Simulation summary

Formula & Space group & Functional & Result & experiment \\
\hline
GaMgON & Pca2$_1$ & r2SCAN & D$_{calc}$ 4.39 g/cm^3; formation energy with respect to competing phases 131 meV atom⁻¹; cohesive energy per atom 4.73 eV atom⁻¹ & - \\
FeSb$_3$O$_7$ & C222$_1$ & r2SCAN & D$_{calc}$ 6.34 g/cm^3; formation energy with respect to competing phases 237 meV atom⁻¹; cohesive energy per atom 4.21 eV atom⁻¹ & - \\
CdMgS$_2$ & P$\bar{4}$m2 & r2SCAN & D$_{calc}$ 3.48 g/cm^3; formation energy with respect to competing phases 17 meV atom⁻¹; cohesive energy per atom 3.40 eV atom⁻¹ & - \\
SrCu(TeO3)2 & C2/c & r2SCAN+U & D$_{calc}$ 5.03 g/cm^3; formation energy with respect to competing phases 50 meV atom⁻¹ & - \\
SnZn$_3$Rh$_4$ & P4/mmm & r2SCAN & D$_{calc}$ 10.71 g/cm^3; formation energy with respect to competing phases -3 meV atom⁻¹; cohesive energy per atom 4.21 eV atom⁻¹; DOS at the Fermi level 0.30 per eV per atom & - \\
Ag$_6$CaGe$_2$ & P4/mmm & r2SCAN+rVV10 & D$_{calc}$ 8.20 g/cm^3; formation energy with respect to competing phases 37 meV atom⁻¹; cohesive energy per atom 3.41 eV atom⁻¹; DOS at the Fermi level 0.31 per eV per atom & - \\
Zr2CuGe4 & Cmcm & r2SCAN+rVV10 & D$_{calc}$ 7.46 g/cm^3; formation energy with respect to competing phases -6 meV atom⁻¹; cohesive energy per atom 5.21 eV atom⁻¹; DOS at the Fermi level 0.27 per eV per atom & - \\
Dy2CO & C2/c & r2SCAN & D$_{calc}$ 9.67 g/cm^3; formation energy with respect to competing phases -32 meV atom⁻¹; DOS at the Fermi level 0.08 per eV per atom & - \\
TlTi$_3$ & I4/mmm & r2SCAN & D$_{calc}$ 7.85 g/cm^3; formation energy with respect to competing phases 13 meV atom⁻¹; cohesive energy per atom 4.09 eV atom⁻¹; DOS at the Fermi level 0.56 per eV per atom & - \\
ErCoC & P42/mmc & PBEsol & D$_{calc}$ 9.30 g/cm^3; formation energy with respect to competing phases -7 meV atom⁻¹; DOS at the Fermi level 0.70 per eV per atom & - \\
antiperovskite PbCa$_3$O & - & r2SCAN & D$_{calc}$ 5.04 g/cm^3; formation energy with respect to competing phases -47 meV atom⁻¹; cohesive energy per atom 4.15 eV atom⁻¹ & - \\
WTaB$_2$ & Amm2 & r2SCAN & D$_{calc}$ 14.91 g/cm^3; formation energy with respect to competing phases -7 meV atom⁻¹; cohesive energy per atom 7.72 eV atom⁻¹; DOS at the Fermi level 0.33 per eV per atom & - \\
monoclinic CuHo5S4 & C2/m & r2SCAN & D$_{calc}$ 8.02 g/cm^3; formation energy with respect to competing phases 18 meV atom⁻¹; DOS at the Fermi level 0.40 per eV per atom & - \\
CrTaB$_4$ & P6/mmm & r2SCAN & D$_{calc}$ 8.89 g/cm^3; formation energy with respect to competing phases 7 meV atom⁻¹; cohesive energy per atom 6.56 eV atom⁻¹; DOS at the Fermi level 0.20 per eV per atom & - \\
Ba2ThO4 & Pbam & r2SCAN & D$_{calc}$ 7.01 g/cm^3; formation energy with respect to competing phases -20 meV atom⁻¹; cohesive energy per atom 6.45 eV atom⁻¹ & - \\
Ga$_2$Ti$_6$C & P$\bar{3}$m1 & r2SCAN & D$_{calc}$ 5.37 g/cm^3; formation energy with respect to competing phases 44 meV atom⁻¹; cohesive energy per atom 5.13 eV atom⁻¹; DOS at the Fermi level 0.75 per eV per atom & - \\
Ga$_2$TeSe$_2$ & I4$_1$md & r2SCAN+rVV10 & D$_{calc}$ 4.99 g/cm^3; formation energy with respect to competing phases -10 meV atom⁻¹; cohesive energy per atom 3.39 eV atom⁻¹ & - \\
WO$_3$ & Pbcm & HSE06 & D$_{calc}$ 6.94 g/cm^3 & WO3 (P21/c): density 7.29 g/cm³ (298 K) \\
Ta4GaSi & I422 & r2SCAN & D$_{calc}$ 13.88 g/cm^3; formation energy with respect to competing phases 25 meV atom⁻¹; cohesive energy per atom 7.01 eV atom⁻¹; DOS at the Fermi level 0.48 per eV per atom & - \\
MgRb$_2$Te$_2$ & Ibam & r2SCAN+rVV10 & D$_{calc}$ 3.71 g/cm^3; formation energy with respect to competing phases -32 meV atom⁻¹; cohesive energy per atom 2.93 eV atom⁻¹ & - \\
cubic Sn$_2$Bi$_2$O$_7$ & - & r2SCAN & D$_{calc}$ 8.50 g/cm^3; formation energy with respect to competing phases 22 meV atom⁻¹; cohesive energy per atom 4.43 eV atom⁻¹ & - \\
Y2GeP & Cmcm & r2SCAN & D$_{calc}$ 5.09 g/cm^3; formation energy with respect to competing phases 9 meV atom⁻¹; cohesive energy per atom 5.30 eV atom⁻¹; DOS at the Fermi level 0.32 per eV per atom & - \\
TaCrO$_4$ & I4$_1$md & r2SCAN+U & D$_{calc}$ 7.54 g/cm^3; formation energy with respect to competing phases -21 meV atom⁻¹ & - \\
α-Li$_3$Sb & - & r2SCAN & D$_{calc}$ 3.00 g/cm^3; formation energy with respect to competing phases -84 meV atom⁻¹; cohesive energy per atom 2.56 eV atom⁻¹ & density 2.96 g/cm³ (α, Na3As type, high-temperature modification) \\
zinc-blende CdSe & F-43m & r2SCAN & D$_{calc}$ 5.51 g/cm^3; formation energy with respect to competing phases -415 meV atom⁻¹; cohesive energy per atom 2.56 eV atom⁻¹ & density 5.74 g/cm³ (zincblende, 300 K); CdSe (P63mc): cohesive energy 2.46 eV per atom (Born-Haber cycle) \\
Sr$_3$Na & Pm$\bar{3}$m & r2SCAN & D$_{calc}$ 2.26 g/cm^3; formation energy with respect to competing phases 53 meV atom⁻¹; cohesive energy per atom 1.57 eV atom⁻¹; DOS at the Fermi level 0.95 per eV per atom & - \\
Bi$_4$Ag$_3$Ba$_2$Li & P$\bar{4}$m2 & PBEsol & D$_{calc}$ 8.50 g/cm^3; formation energy with respect to competing phases -11 meV atom⁻¹; DOS at the Fermi level 0.32 per eV per atom & - \\
BaAg2Au4 & I4/mmm & r2SCAN & D$_{calc}$ 12.74 g/cm^3; formation energy with respect to competing phases 34 meV atom⁻¹; cohesive energy per atom 3.44 eV atom⁻¹; DOS at the Fermi level 0.35 per eV per atom & - \\
YCdPb & P-62m & r2SCAN & D$_{calc}$ 8.49 g/cm^3; formation energy with respect to competing phases 110 meV atom⁻¹; cohesive energy per atom 3.06 eV atom⁻¹; DOS at the Fermi level 0.79 per eV per atom & - \\
HfS2Br2 & C2/m & r2SCAN+D4 & D$_{calc}$ 5.05 g/cm^3; formation energy with respect to competing phases 21 meV atom⁻¹ & - \\
CrAlO$_3$ & R$\bar{3}$ & r2SCAN & D$_{calc}$ 4.64 g/cm^3; formation energy with respect to competing phases 17 meV atom⁻¹; cohesive energy per atom 5.98 eV atom⁻¹ & - \\
Ir$_2$Mg$_2$Ge & C2/c & r2SCAN & D$_{calc}$ 9.53 g/cm^3; formation energy with respect to competing phases 5 meV atom⁻¹; cohesive energy per atom 4.78 eV atom⁻¹; DOS at the Fermi level 0.15 per eV per atom & - \\